Zn4CdS4Se (#160), uniaxial strain ε = -3.6% along [11-20] by PBEsol -> average Poisson strain 1.086 %
Zn4MgO5 (#119), uniaxial strain ε = -1.5% along [001] by r2SCAN -> average Poisson strain 0.647 %
8H-ZnS (P63mc), +3% uniaxial strain along [0001] by PBE -> average Poisson strain -0.642 %
alpha-B, uniaxial strain ε = +1.5% along [1-100] by PBEsol -> average Poisson strain -0.203 %